Calculated properties

compound & space group & theory & formation energy [eV per atom] & expt. \\
\hline
tetragonal ordered CsMg$_{4}$Sb$_{0.375}$As$_{2.625}$ & P4mm & r2SCAN & -0.8 & - \\
NaBa5(BO3)3Te & I4/mcm & HSE06 & -2.7 & - \\
trigonal SnTe$_{8}$ & P3$_{1}$21 & r2SCAN+rVV10 & 0.0 & - \\
Al2Se3 & Imm2 & HSE06 & -1.0 & Al2Se3 (phase not stated): formation enthalpy -135 kcal/mol (298 K) \\
trigonal Pd$_{3}$Hf$_{25}$Ge$_{12}$ & P$\bar{3}$1m & r2SCAN & -0.7 & - \\
rhombohedral Nb$_{3}$CsO$_{6}$ & R$\bar{3}$ & r2SCAN & -2.6 & - \\
tetragonal Na$_{8}$GdGa$_{4}$AlGe$_{6}$O$_{24}$B$_{2}$H$_{8}$ & P$\bar{4}$ & r2SCAN & -1.8 & - \\
K2LaIn3B4SbN4 & P3m1 & r2SCAN & -0.9 & - \\